Task: estimate the rev-vdW-DF2 result for ordered Ta0.5Nb0.5Se0.5S0.5Te in P3m1 (at a pressure of 2 GPa).
Answer: calculated band gap 0.0 eV

Q: What does MS2 give for ordered W0.5Mo0.5O3 in Pmm2?
A: The calculated band gap is 0.3 eV.